DFT results

Crystal & System & Functional & Remark & Oxygen 1s core-level binding energy minus its mean value in the film without defects [eV] \\
\hline
a-InGaZnO$_{4}$ at a low density of 4.75 g/cm³ & O atom (of a hydroxyl; neighbours Ga at 1.88 Å (which has 3 O), In at 2.21 Å (6 O); H at 0.964 Å; 0.96 Å from the defect) at an O vacancy holding two H (charge +2; as one H on metal and a hydroxyl; the missing O was bonded to 1 In, 1 Ga and 1 Zn; nearest metals Ga at 1.8 Å, In at 2.1 Å, Zn at 2.6 Å, Ga at 3.1 Å and Zn at 3.8 Å) & LAK ΔSCF on r2SCAN geometries & a learned potential made the glass; without the cell's charged background, about 0.2 eV higher per unit of positive charge & 2.52 \\